Simulation summary

Al2S3 (Imm2, no. 44)
functional: DFT-r2SCAN
volumetric mass density: 2.275 g/cm³
mean nearest-neighbor separation: 2.224 Å
a-axis lattice constant: 3.670 Å
lattice constant b: 11.14 Å
lattice parameter c: 5.360 Å
first-shell ⟨d⟩ at the S site: 2.267 Å
measured: Al2S3 (wurtzite): density 2550 kg/m³

AuSbS2 (Pnma, no. 62)
functional: r2SCAN+D3(BJ)
volume per atom: 23 A^3/atom

Rb6OTe2 (Fm-3m, no. 225)
functional: MS0
heat of formation: -1.1 eV atom⁻¹

Y2PdAg (P4/mmm, no. 123), +2% biaxial strain in the (110) plane
functional: DFT-r2SCAN
volume per atom: 23 A^3/atom

Ge2CSi5 (I-4, no. 82)
functional: DFT-PBEsol
highest Γ-point phonon frequency of the simulation cell: 691.5 cm-1
alloy formation enthalpy from the I-42m parent compounds Ge3Si5 and C3Si5: 50.69 meV/atom

WHf2S5Te (P3m1, no. 156)
functional: r2SCAN+D3(BJ)
lowest Γ-point phonon frequency excluding acoustic modes (imaginary reported as negative): 18.63 cm-1

Ti2VRh (P4/mmm)
functional: DFT-HSE06
DOS near EF (about ±0.2 eV): 0.649 states/eV per atom
average Fermi velocity: 4.592 10⁵ m/s
Hill shear modulus: 78.89 GPa
Hill-averaged Young's modulus: 207.7 GPa
C11: 273.3 GPa
C12: 189.7 GPa

VZnBr4 (C2/m, no. 12)
functional: r2SCAN0
remark: not the ground state
magnetic moment: 0.5 Bohr magnetons per atom

SnHgS2 (P3m1), +1% uniaxial strain along [11-20]
functional: DFT-r2SCAN
remark: doubtful: it relaxed to a cell whose proportions differ from the given one's by over 8%
strain-induced change in total energy: 0.619 meV/atom
σ_uniaxial (tensile > 0): 0.718 GPa

Pd2PtAl (P4/mmm, no. 123)
functional: SG4
remark: without LO-TO splitting
highest phonon wavenumber at q = 0 (without LO–TO splitting): 339 cm-1

ScTiN (P-6m2, no. 187)
functional: DFT-HSE06
incompressibility: 139 GPa

KAgZrF6 (P312, no. 149), at 10 GPa
functional: DFT-r2SCAN
lowest Γ-point phonon frequency excluding acoustic modes (imaginary reported as negative): -126.3 cm-1
⟨ε∞⟩: 2.391
long-wavelength index of refraction (isotropic average): 1.546
Δn (ne − no): -0.077

Ti3Mo3IrCu (R3)
functional: PET-MAD-S 1.6 (machine-learned potential)
heat of formation: -0.2 eV atom⁻¹

Au2SbSe (Cm)
functional: HSEsol
DOS near EF (about ±0.4 eV): 0.310 states/eV per atom

WAlO4 (Cmmm, no. 65)
functional: DFT-PBEsol
lowest Γ-point phonon frequency excluding acoustic modes (imaginary reported as negative): 150.2 cm-1

ordered MoS0.5Se1.5 (P-1, no. 2)
functional: DFT (LDA)
remark: doubtful: it includes the strain energy of another functional's geometry
heat of formation: -0.7 eV atom⁻¹

Rb2ZrCl2Br4 (C2/m, no. 12), -2% uniaxial strain along [010]
functional: DFT-PBEsol
calculated energy band gap: 2.8 eV

AlPt (Pmma), on the lattice of CoPt
functional: DFT-HSE06
DOS near EF (about ±0.4 eV): 0.236 states/eV per atom
highest Γ-point phonon frequency of the simulation cell: 319.6 cm-1

MgZnSeTe (Cc, no. 9)
functional: DFT-PBEsol
remark: without LO-TO splitting
highest phonon wavenumber at q = 0 (without LO–TO splitting): 285 cm-1

MoIr2Cu (P4/mmm, no. 123)
functional: DFT-r2SCAN
DOS near EF (about ±0.2 eV): 0.834 states/eV per atom
average Fermi velocity: 5.200 10⁵ m/s
orientationally averaged unscreened plasma frequency: 7.405 eV
in-plane Drude plasma frequency: 7.862 eV
Drude ħω_p (c-axis component): 6.396 eV
directionally averaged resistivity–mean free path product: 5.695 10⁻¹⁶ Ω m²

Mn5Ru (Cmmm, no. 65)
functional: DFT-r2SCAN
remark: doubtful: it relaxed to a cell whose proportions differ from the given one's by over 8%
volume per atom: 14 A^3/atom

PbSe2 (I4/mcm, no. 140)
functional: DFT-r2SCAN
volume per atom: 27 A^3/atom

tetragonal HfO2, +5.4% shear strain between [001] and [110]
functional: DFT-PBEsol
strain-induced change in total energy: 3.345 meV/atom
shear stress τ: 1.812 GPa

Ta3NbAs4P4 (P1, no. 1)
functional: optB88-vdW
remark: doubtful: it includes the strain energy of another functional's geometry
heat of formation: -0.6 eV atom⁻¹